| crystal | space group | method | remark | energy of mixing from Pb3SnS4 and Pb3SnSe4 in the C2/m structure [meV/atom] |
|---|---|---|---|---|
| Pb3SnSe3S | Cm, monoclinic | WC | doubtful: it includes the strain energy of another functional's geometry | 5.980 |